trigonal yttrium aluminum nitride (YAlN<sub>2</sub>) in No. 156, (11-20) face, slab thickness = 6.9 Å / DFT-PBEsol / ⟨d<sub>NN</sub>⟩: 1.965 angstrom / film thickness t from the outermost nuclear positions: 5.748 angstrom / minimum interatomic distance: 1.806 angstrom
Zn2SSe in P3m1, (11-20) surface, 3.9 Å film / DFT-PBEsol / ⟨d<sub>NN</sub>⟩: 2.274 angstrom / film thickness t from the outermost nuclear positions: 2.479 angstrom / minimum interatomic distance: 2.239 angstrom
TiMoN2 in P-6m2, (11-20) surface, 8.6 Å film / DFT-PBE / ⟨d<sub>NN</sub>⟩: 2.077 angstrom / film thickness t from the outermost nuclear positions: 7.090 angstrom / minimum interatomic distance: 1.979 angstrom
monoclinic scandium aluminum indium nitride (Sc<sub>3</sub>AlIn<sub>2</sub>N<sub>6</sub>) in No. 12, (100) face, slab thickness = 4.7 Å / DFT (LDA) / ⟨d<sub>NN</sub>⟩: 2.069 angstrom / film thickness t from the outermost nuclear positions: 3.381 angstrom / minimum interatomic distance: 1.981 angstrom